With DFT (r2SCAN), we obtain for IrLaSi [P6$_3$/mmc] a La 5d orbital occupancy per atom of 2.1, a normalized first moment of the occupied La 5d projected density of states about E$_F$ of -2.65 eV, a La 4f orbital occupancy per atom of 0.2, a normalized first moment of the occupied La 4f projected density of states about E$_F$ of -2.01 eV, an Ir 5d orbital occupancy per atom of 8.1 and a normalized first moment of the occupied Ir 5d projected density of states about E$_F$ of -3.02 eV.
With DFT (r2SCAN), we obtain for AgB$_2$F$_8$Li [P-3m1] a bulk modulus divided by modulus of rigidity of 2.38, a longitudinal speed of sound of 4.29 km s⁻¹, a transverse elastic wave velocity v$_t$ of 2.23 km s⁻¹, an average sound speed v$_{avg}$ of 2.49 km s⁻¹, a Debye temperature (Θ$_D$) of 325 K and an amorphous limit of the lattice thermal conductivity of 0.93 W/(m K).
With r2SCAN shifted to the HSE06 gap, we obtain for AuLi$_2$PS$_4$ [I-4] a long-wavelength refractive index of 2.34, an ion-clamped dielectric constant of 5.45, an optical constant n at 589 nm of 2.46, a static electronic birefringence of 0.094, a birefringence Δn at 589 nm of 0.130 and a reciprocal dispersive power of 13.
With DFT (r2SCAN), we obtain for B$_6$H$_3$HoO$_{12}$ [R3c] an in-plane (ab) hole effective mass of 13 mₑ and a hole mass parallel to the c-axis of 8.8 mₑ.
Calculations on Ba4LaPt3O12 [C2/m] with DFT (r2SCAN) yield a magnetisation μ$_{0M}$ of 0.036 T and a P(E$_F$) of -69 %.
Calculations on Sc2MgCo9 [R-3m] with DFT (r2SCAN) yield an enthalpy of formation of -0.10 eV atom⁻¹.
Calculations on Ca2AgAu [P21/m] with DFT (r2SCAN) yield an unscreened Drude plasma frequency ħω_p of 4.49 eV, a minimum principal-axis bare plasma energy ħω_p,min of 3.84 eV, an energy of the lowest-lying plasmon of 3.91 eV, a photon-energy span of the clear window above the plasmon of 0.00 eV, a plasmonic quality factor −ε$_1$/ε$_2$ at 633 nm of 0.62 and a solar absorptance α$_s$ (opaque) of 34 %.
Calculations on K$_4$Np$_3$PaS$_8$ [R-3m] with r2SCAN+rVV10 yield an enthalpy of formation of -1.89 eV atom⁻¹.
With DFT (r2SCAN), we obtain for LaNiCu2Al4 [R-3m] a perceptual lightness L* of 77, an a* value of -1, a CIELAB yellow-blue coordinate b* of 1 and a CIE 1976 a,b chroma of 1.
Calculations on DyGa$_3$Ni$_2$ [P6/mmm] with DFT (r2SCAN) yield a shortest Ni–Ga distance of 2.46 Å and a shortest Dy–Ni distance of 2.82 Å.
With r2SCAN+U, we obtain for NiO$_3$Yb [P2$_1$/c] a shortest Ni–O distance of 1.89 Å and a shortest Yb–O distance of 2.20 Å.
With DFT (r2SCAN), we obtain for the 99Ru Mössbauer spectrum of Sc2RuSn2 [C2/m] a Ru IS vs. Ru metal of -0.28 mm/s, a quadrupole coupling eQV_zz at the Ru site of 0.50 mm/s, a Ru-site V$_{zz}$ of 6.46 ×10²¹ V/m² and a Ru-site field-gradient asymmetry parameter of 0.00.
Calculations on C$_4$Ca$_5$S [Cm] with DFT (r2SCAN) yield a magnetisation μ$_{0M}$ of 0.022 T and a P(E$_F$) of -18 %.
With r2SCAN+rVV10, we obtain for Tl3Sc3PaS8 [R-3m] a Tl 6s orbital occupancy per atom of 1.9, a normalized first moment of the occupied Tl 6s projected density of states about the VBM of -5.71 eV, a Tl 6p orbital occupancy per atom of 0.9, a Sc 3d orbital occupancy per atom of 1.6, a Pa 6d orbital occupancy per atom of 2.5 and a Pa 5f orbital occupancy per atom of 1.8.
With hybrid DFT (HSE06), we obtain for Ac$_2$MgMoO$_6$ [P-1] a calculated smallest direct band-gap energy E$_g$,dir of 1.74 eV.
With r2SCAN+rVV10, we obtain for PSeSn$_4$Te$_2$ [P2/m] a N(E$_F$) of 0.31 per eV per atom.
Calculations on Au$_4$BiIn$_3$Sr$_2$ [P-4m2] with DFT (r2SCAN) yield a hyperbolic bandwidth of 0.00 eV and an average interband contribution to Im(ε) in the 800–2500 nm range of 40.
Calculations on K$_3$P$_2$Sc [Ibam] with r2SCAN+rVV10 yield a K 3p orbital occupancy per atom of 6.0, a normalized first moment of the occupied K 3p projected density of states about the VBM of -14.60 eV, a Sc 3d orbital occupancy per atom of 1.7, a P 3p orbital occupancy per atom of 4.5 and a normalized first moment of the occupied P 3p projected density of states about the VBM of -1.10 eV.
Calculations on Na2PdP [Cmcm] with DFT (r2SCAN) yield an enthalpy of formation of -0.50 eV atom⁻¹.
Calculations on AuCoTe$_2$ [R-3m] with DFT (r2SCAN) yield a N(E$_F$) with SOC of 0.28 per eV per atom.
Calculations on Hf$_6$PtSn [Pm-3] with DFT (r2SCAN) yield a nearest-neighbour spacing d(Hf–Hf) of 2.67 Å, a shortest Hf–Pt distance of 3.04 Å and a shortest Hf–Sn distance of 3.08 Å.
With DFT (r2SCAN), we obtain for tetragonal dysprosium orthoniobate an O quadrupolar coupling constant C$_Q$ (absolute value) of 0.956 MHz and a highest nuclear quadrupole resonance frequency of oxygen of 0.285 MHz.
With r2SCAN+U, we obtain for AgCl$_6$CoSc [P-31c] an electron DOS mass m$_{de}$ of 19 mₑ, a conduction-band effective DOS at 300 K of 2e+21 per cm³, an energy offset of the next same-spin conduction band of 0.53 eV, a hole effective mass of 2.9 mₑ, a hole density-of-states effective mass of 6.2 mₑ and a valence-band effective DOS at 300 K of 3.9e+20 per cm³.
With r2SCAN+U, we obtain for BaO$_{14}$P$_4$Ti$_2$ [C2/c] a bulk modulus divided by modulus of rigidity of 1.37, a longitudinal speed of sound of 5.84 km s⁻¹, a transverse elastic wave velocity v$_t$ of 3.55 km s⁻¹, an average sound speed v$_{avg}$ of 3.92 km s⁻¹, a Debye temperature (Θ$_D$) of 496 K and an amorphous limit of the lattice thermal conductivity of 1.3 W/(m K).
With DFT (r2SCAN), we obtain for Sc$_2$Se$_4$Y [P2/m] a compression modulus of 63 GPa.
With r2SCAN+rVV10, we obtain for C$_{10}$H$_{16}$O$_5$ [P-1] an effective hole mass along a direction 4 degrees from the crystallographic b axis of 3.8 mₑ, a hole effective mass at 20 degrees from the direction perpendicular to the bc plane of 23 mₑ and an effective hole mass along a direction tilted 18° from the normal to the a–b plane of 30 mₑ.
Calculations on Ca3Au7Si4 [Imm2] with DFT (r2SCAN) yield a perceptual lightness L* of 77, an a* value of 2, a CIELAB yellow-blue coordinate b* of -1 and a CIE 1976 a,b chroma of 3.
Calculations on Cu$_6$MgSi$_2$ [P4/mmm] with hybrid DFT (HSE06) yield a calculated energy gap of 0.00 eV.
Calculations on BaNiO5Tb2 [Immm, orthorhombic] with r2SCAN+U yield an average QTAIM atomic volume of Ba of 23.1 Å3, an average QTAIM atomic volume of Tb of 13.7 Å3, an average QTAIM atomic volume of Ni of 8.5 Å3 and an average QTAIM atomic volume of O of 13.1 Å3.
With DFT (r2SCAN), we obtain for LuO$_{19}$Ta$_7$ [P-6c2] a Lu-site V$_{zz}$ of 4.00 ×10²¹ V/m², a Lu-site field-gradient asymmetry parameter of 0.00, a Lu quadrupolar coupling constant C$_Q$ (absolute value) of 338 MHz and a highest nuclear quadrupole resonance frequency of lutetium of 72.4 MHz.
Calculations on C9H7ClN2O2 [P-1] with r2SCAN with spin–orbit coupling yield a valence-band spin splitting Δ$_v$ of 0.00 meV, a valence-band spin-splitting strength α$_v$ of 0.00 eV Å, a spin splitting of the conduction band of 0.00 meV and a conduction-band spin-splitting constant α of 0.00 eV Å.
With DFT (r2SCAN), we obtain for B$_2$C$_2$La [I4/mcm] an optical absorption per unit volume of a small spherical particle in water between 400 and 700 nm of 16 μm²/μm³ and an optical absorption per unit volume of a small spherical particle in water between 700 and 1350 nm of 19 μm²/μm³.